AgZnIn2 (R-3m) was studied in r2SCAN+rVV10+SOC, where its E_f equals 0.05 eV atom⁻¹.